According to HSE06, ordered CsIn0.5Ga0.5F3 (R-3m) has a calculated band gap of 4.62 eV.
At the r2SCAN+rVV10 level, Hf2HSe (P4/nmm) shows a calculated band gap of 0.00 eV.
According to HSE06, Cs2LaTh5O11N (P-3m1) has a calculated band gap of 2.95 eV.
According to HSE06, LiZn3InS5 (P1) has a calculated band gap of 3.20 eV.
At the G0W0 with spin-orbit coupling level, ordered Sr0.25Ca0.75TiO3 (Pm) shows a calculated band gap of 4.21 eV.
At the an optimally tuned hybrid with spin-orbit coupling level, K2HfO3 (P63/mcm) shows a calculated band gap of 6.89 eV.
According to HSE06, K2SrBr4 (Pbam) has a calculated band gap of 5.52 eV.
According to HSE06, Cs8K4SiTe3F10 (I4/mmm) has a calculated band gap of 2.86 eV.